{"formula": "TiCdCu2S4(100) surface", "sg": "I-42m", "case": "t_film = 5.4 Å", "xc": "r2SCAN", "remark": "doubtful: it includes the strain energy of another functional's geometry", "surface energy [J m⁻²]": 0.8}
{"formula": "Cu2HfP2", "sg": "P-3m1", "case": "(0001) surface, 18.3 Å film", "xc": "LDA", "remark": "doubtful: it includes the strain energy of another functional's geometry", "surface energy [J m⁻²]": 0.8}